Q: What does HSE give for alpha-SnS (Pnma)?
A: The computed largest energy gap near the Fermi level is 1.335 eV and the computed highest occupied to lowest unoccupied eigenvalue gap is 1.335 eV.
Experiment gives SnS (Pnma) a band gap of 1.1 eV (herzenbergite, indirect).

Q: What does LDA give for GeSi6C (R3m)?
A: The density of electronic states g(E) within roughly 0.4 eV on either side of the Fermi level is 0.071 states/eV per atom.

Q: What does r²SCAN give for a Ta atom occupying a Sc lattice site (site 1 of 2) in Sc<sub>4</sub>InSnC<sub>2</sub> (P-6m2) (on 1 of 16 sublattice sites) (remark: doubtful)?
A: The substitutional energy is 0.19 eV.

Task: estimate the HSE result for Pt<sub>7</sub>Ag<sub>2</sub> (P-31m).
Answer: density of electronic states g(E) within roughly 0.4 eV on either side of the Fermi level 0.725 states/eV per atom